{"compound": "intermetallic Rb3InBi2", "space_group": "Ibam", "method": "r2SCAN+rVV10", "shear modulus G [GPa]": 6, "tensile modulus [GPa]": 15}
{"compound": "Co4Ga3Ge", "space_group": "Im-3m", "method": "r2SCAN meta-GGA", "compression modulus [GPa]": 187}